{"compound": "Hf₃Ni", "space_group": "P4/mmm", "method": "PBEsol", "remark": "doubtful", "λ": 0.588}
{"compound": "PdPtSi₂", "space_group": "Pmc2₁", "method": "r²SCAN", "λ": 0.410, "electron mean free path λ (300 K) [nm]": 8.089}
{"compound": "AgSr₂Zn", "space_group": "Amm2", "method": "r²SCAN", "λ": 0.304, "electron mean free path λ (300 K) [nm]": 8.833}
{"compound": "La2PdCuAl4", "space_group": "Amm2", "method": "r²SCAN", "λ": 0.282, "electron mean free path λ (300 K) [nm]": 7.586}
{"compound": "AgAuMgTi", "space_group": "F-43m", "method": "r²SCAN", "λ": 0.324, "electron mean free path λ (300 K) [nm]": 5.407}
{"compound": "Ta₅W", "space_group": "Cmmm", "method": "r²SCAN", "λ": 0.774, "electron mean free path λ (300 K) [nm]": 4.165}
{"compound": "InPdZr₆", "space_group": "Pm-3", "method": "r²SCAN", "λ": 0.739, "electron mean free path λ (300 K) [nm]": 2.019}
{"compound": "AgAlHfPd", "space_group": "F-43m", "system": "same cell size and shape as HfPdAgIn", "method": "PBEsol", "λ": 0.775, "electron mean free path λ (300 K) [nm]": 3.199}
{"compound": "GaSbTi₆", "space_group": "Pm-3", "method": "PBEsol", "remark": "doubtful", "λ": 0.960, "electron mean free path λ (300 K) [nm]": 1.048}
{"compound": "IrLaNi", "space_group": "Imma", "method": "r²SCAN", "λ": 0.415, "electron mean free path λ (300 K) [nm]": 3.887}
{"compound": "La2AgIn3", "space_group": "Cm", "method": "r²SCAN", "λ": 0.442, "electron mean free path λ (300 K) [nm]": 4.724}
{"compound": "AlV₇", "space_group": "Cmmm", "method": "PBEsol", "remark": "doubtful", "λ": 0.957, "electron mean free path λ (300 K) [nm]": 1.400}